Q: What does r2SCAN+U give for monoclinic Mn2LiNa3O6 (space group C2/m)?
A: The electrons per atom (filled shells, Mn 3d) is 4.8, the band centre from the valence band top (filled shells, Mn 3d) is -3.51 eV, the electrons per atom (filled shells, O 2p) is 5.1 and the band centre from the valence band top (filled shells, O 2p) is -2.17 eV.

Q: What does DFT (r2SCAN) give for orthorhombic AgScGe (space group Pnma)?
A: The electrons per atom (filled shells, Ge 4p) is 3.5 and the band centre from the Fermi level (filled shells, Ge 4p) is -2.97 eV.

Q: What does DFT (r2SCAN) give for La3Au2Sn4 (space group C2/m)?
A: The electrons per atom (filled shells, La 5d) is 2.1, the band centre from the Fermi level (filled shells, La 5d) is -2.18 eV, the electrons per atom (filled shells, La 4f) is 0.2, the band centre from the Fermi level (filled shells, La 4f) is -1.70 eV, the electrons per atom (filled shells, Au 5d) is 9.6 and the band centre from the Fermi level (filled shells, Au 5d) is -4.99 eV.

Q: What does DFT (r2SCAN) give for monoclinic Zn2La2Si (space group C2/m)?
A: The electrons per atom (filled shells, Si 3p) is 3.4 and the band centre from the Fermi level (filled shells, Si 3p) is -2.25 eV.

Task: estimate the r2SCAN+rVV10 result for Ba2TeSe5 (space group Cm).
Answer: electrons per atom (filled shells, Se 4p) 4.7 and band centre from the valence band top (filled shells, Se 4p) -2.64 eV

Task: estimate the DFT (r2SCAN) result for La3MnFe8 (space group R3m).
Answer: electrons per atom (filled shells, La 5d) 2.9, band centre from the Fermi level (filled shells, La 5d) -2.39 eV, electrons per atom (filled shells, La 4f) 0.3, band centre from the Fermi level (filled shells, La 4f) -1.54 eV, electrons per atom (filled shells, Mn 3d) 5.5 and band centre from the Fermi level (filled shells, Mn 3d) -2.73 eV

Q: What does DFT (r2SCAN) give for orthorhombic AlYPb2S5 (space group Cmc2_1)?
A: The electrons per atom (filled shells, Pb 6s) is 1.9, the band centre from the valence band top (filled shells, Pb 6s) is -6.80 eV, the electrons per atom (filled shells, Pb 6p) is 1.4, the electrons per atom (filled shells, Y 4d) is 1.7, the electrons per atom (filled shells, Al 3p) is 1.6 and the electrons per atom (filled shells, S 3p) is 4.7.

Q: What does r2SCAN+rVV10 give for rhombohedral Zr4HgS8 (space group R-3m)?
A: The electrons per atom (filled shells, Hg 5d) is 10, the band centre from the valence band top (filled shells, Hg 5d) is -5.22 eV, the electrons per atom (filled shells, Zr 4d) is 2.6, the electrons per atom (filled shells, S 3p) is 4.6 and the band centre from the valence band top (filled shells, S 3p) is -3.49 eV.

Q: What does r2SCAN+U give for orthorhombic MnAg2HCl6 (space group Pnnm)?
A: The electrons per atom (filled shells, Ag 4d) is 9.9, the band centre from the valence band top (filled shells, Ag 4d) is -1.97 eV, the electrons per atom (filled shells, Mn 3d) is 5.1, the band centre from the valence band top (filled shells, Mn 3d) is -4.31 eV, the electrons per atom (filled shells, H 1s) is 0.5 and the band centre from the valence band top (filled shells, H 1s) is -6.39 eV.

Q: What does r2SCAN+rVV10 give for Rb2HgCl2F2 (space group I4/mmm)?
A: The electrons per atom (filled shells, F 2p) is 5.8 and the band centre from the valence band top (filled shells, F 2p) is -2.51 eV.

Q: What does DFT (r2SCAN) give for rhombohedral PdZnBi2O6 (space group R3)?
A: The electrons per atom (filled shells, Pd 4d) is 7.9, the band centre from the valence band top (filled shells, Pd 4d) is -3.93 eV, the electrons per atom (filled shells, O 2p) is 5.0 and the band centre from the valence band top (filled shells, O 2p) is -3.16 eV.

Task: estimate the DFT (r2SCAN) result for La2Au3Sn6 (space group I4mm).
Answer: electrons per atom (filled shells, La 5d) 2.2, band centre from the Fermi level (filled shells, La 5d) -2.42 eV, electrons per atom (filled shells, La 4f) 0.2, band centre from the Fermi level (filled shells, La 4f) -1.61 eV, electrons per atom (filled shells, Au 5d) 9.6 and band centre from the Fermi level (filled shells, Au 5d) -5.13 eV

Task: estimate the r2SCAN+rVV10 result for monoclinic TiCuAgTe3 (space group C2/m).
Answer: electrons per atom (filled shells, Te 5s) 1.8, band centre from the valence band top (filled shells, Te 5s) -11.59 eV, electrons per atom (filled shells, Te 5p) 4.5 and band centre from the valence band top (filled shells, Te 5p) -3.11 eV

Task: estimate the DFT (r2SCAN) result for rhombohedral PtSrSi2 (space group R-3m).
Answer: electrons per atom (filled shells, Pt 5d) 9.0, band centre from the Fermi level (filled shells, Pt 5d) -4.43 eV, electrons per atom (filled shells, Si 3p) 3.1 and band centre from the Fermi level (filled shells, Si 3p) -3.40 eV

Q: What does DFT (r2SCAN) give for Li2AgNpS4 (space group P2/m)?
A: The electrons per atom (filled shells, Ag 4d) is 9.7, the band centre from the Fermi level (filled shells, Ag 4d) is -3.75 eV, the electrons per atom (filled shells, Np 6d) is 2.5, the electrons per atom (filled shells, Np 5f) is 3.9, the band centre from the Fermi level (filled shells, Np 5f) is -1.36 eV and the electrons per atom (filled shells, S 3p) is 4.7.

Q: What does DFT (r2SCAN) give for orthorhombic AlGaPd2Sr2 (space group Ibam)?
A: The electrons per atom (filled shells, Al 3p) is 2.2 and the band centre from the Fermi level (filled shells, Al 3p) is -2.91 eV.

Task: estimate the r2SCAN+rVV10 result for monoclinic AlBaSbSe4 (space group P2_1/m).
Answer: electrons per atom (filled shells, Se 4p) 4.8 and band centre from the valence band top (filled shells, Se 4p) -2.00 eV

Task: estimate the r2SCAN+U result for triclinic Mn2NaH2Si3BO11 (space group P-1).
Answer: electrons per atom (filled shells, B 2p) 1.0, band centre from the valence band top (filled shells, B 2p) -7.13 eV, electrons per atom (filled shells, O 2p) 5.1 and band centre from the valence band top (filled shells, O 2p) -4.43 eV

Task: estimate the r2SCAN+rVV10 result for Na3YBi2Te6 (space group C2/m).
Answer: electrons per atom (filled shells, Y 4d) 1.8, electrons per atom (filled shells, Bi 6s) 2.0, band centre from the valence band top (filled shells, Bi 6s) -10.34 eV, electrons per atom (filled shells, Bi 6p) 2.5, electrons per atom (filled shells, Te 5s) 1.8 and band centre from the valence band top (filled shells, Te 5s) -10.12 eV

Q: What does DFT (r2SCAN) give for rhombohedral CuPO3 (space group R-3)?
A: The electrons per atom (filled shells, Cu 3d) is 9.7, the band centre from the valence band top (filled shells, Cu 3d) is -1.05 eV, the electrons per atom (filled shells, P 3p) is 0.9, the band centre from the valence band top (filled shells, P 3p) is -7.80 eV, the electrons per atom (filled shells, O 2p) is 4.8 and the band centre from the valence band top (filled shells, O 2p) is -5.80 eV.

Q: What does DFT (r2SCAN) give for trigonal Ba3Ge6O12N2 (space group P-3)?
A: The electrons per atom (filled shells, O 2p) is 5.1, the band centre from the valence band top (filled shells, O 2p) is -2.07 eV, the electrons per atom (filled shells, N 2p) is 4.5 and the band centre from the valence band top (filled shells, N 2p) is -2.82 eV.

Task: estimate the DFT (r2SCAN) result for tetragonal GaIr2LaGe (space group P4/nmm).
Answer: electrons per atom (filled shells, Ga 4s) 1.1, band centre from the Fermi level (filled shells, Ga 4s) -6.95 eV, electrons per atom (filled shells, Ga 4p) 2.0, band centre from the Fermi level (filled shells, Ga 4p) -3.71 eV, electrons per atom (filled shells, Ge 4s) 1.3 and band centre from the Fermi level (filled shells, Ge 4s) -9.69 eV

Task: estimate the DFT (r2SCAN) result for monoclinic ZnCaSi2O6 (space group C2/c).
Answer: electrons per atom (filled shells, Zn 3d) 9.9, band centre from the valence band top (filled shells, Zn 3d) -3.93 eV, electrons per atom (filled shells, Si 3p) 0.9, band centre from the valence band top (filled shells, Si 3p) -4.14 eV, electrons per atom (filled shells, O 2p) 5.3 and band centre from the valence band top (filled shells, O 2p) -2.36 eV

Task: estimate the DFT (r2SCAN) result for tetragonal Ir5Y2GeB2 (space group P4/mbm).
Answer: electrons per atom (filled shells, Ge 4p) 2.9, band centre from the Fermi level (filled shells, Ge 4p) -4.54 eV, electrons per atom (filled shells, B 2p) 2.5 and band centre from the Fermi level (filled shells, B 2p) -4.98 eV

Task: estimate the DFT (r2SCAN) result for ThCr2Si2-type Co2LaSi2.
Answer: electrons per atom (filled shells, La 5d) 2.3, band centre from the Fermi level (filled shells, La 5d) -2.91 eV, electrons per atom (filled shells, La 4f) 0.2, band centre from the Fermi level (filled shells, La 4f) -2.01 eV, electrons per atom (filled shells, Co 3d) 7.9 and band centre from the Fermi level (filled shells, Co 3d) -2.07 eV

Q: What does DFT (r2SCAN) give for tetragonal PdW2Ta3 (space group P4/mmm)?
A: The electrons per atom (filled shells, Ta 5d) is 3.9, the band centre from the Fermi level (filled shells, Ta 5d) is -2.60 eV, the electrons per atom (filled shells, W 5d) is 5.1, the band centre from the Fermi level (filled shells, W 5d) is -2.34 eV, the electrons per atom (filled shells, Pd 4d) is 9.1 and the band centre from the Fermi level (filled shells, Pd 4d) is -4.18 eV.

Task: estimate the DFT (r2SCAN) result for NiRhCuIn (space group F-43m).
Answer: electrons per atom (filled shells, In 5s) 1.2, band centre from the Fermi level (filled shells, In 5s) -6.47 eV, electrons per atom (filled shells, In 5p) 2.3 and band centre from the Fermi level (filled shells, In 5p) -3.61 eV

Q: What does DFT (r2SCAN) give for orthorhombic Ga8Cu3Sc3 (space group Immm)?
A: The electrons per atom (filled shells, Sc 3d) is 1.9, the band centre from the Fermi level (filled shells, Sc 3d) is -2.15 eV, the electrons per atom (filled shells, Cu 3d) is 9.7, the band centre from the Fermi level (filled shells, Cu 3d) is -3.75 eV, the electrons per atom (filled shells, Ga 4s) is 1.0 and the band centre from the Fermi level (filled shells, Ga 4s) is -7.38 eV.

Q: What does r2SCAN+rVV10 give for Na2NpGeTe4 (space group P2/m)?
A: The electrons per atom (filled shells, Np 6d) is 2.4, the electrons per atom (filled shells, Np 5f) is 4.0, the band centre from the valence band top (filled shells, Np 5f) is -1.24 eV, the electrons per atom (filled shells, Ge 4s) is 1.9, the band centre from the valence band top (filled shells, Ge 4s) is -6.69 eV and the electrons per atom (filled shells, Ge 4p) is 2.0.

Q: What does r2SCAN+rVV10 give for K4CdAs2 (space group R-3m)?
A: The electrons per atom (filled shells, As 4p) is 4.7 and the band centre from the valence band top (filled shells, As 4p) is -0.75 eV.

Task: estimate the DFT (r2SCAN) result for trigonal MnRbAtO6 (space group P312).
Answer: electrons per atom (filled shells, O 2p) 4.8 and band centre from the valence band top (filled shells, O 2p) -2.14 eV

Q: What does r2SCAN+U+rVV10 give for Ag2MnCl6 (space group R-3)?
A: The electrons per atom (filled shells, Ag 4d) is 9.9, the band centre from the valence band top (filled shells, Ag 4d) is -1.63 eV, the electrons per atom (filled shells, Mn 3d) is 5.1, the band centre from the valence band top (filled shells, Mn 3d) is -4.39 eV, the electrons per atom (filled shells, Cl 3p) is 5.4 and the band centre from the valence band top (filled shells, Cl 3p) is -2.54 eV.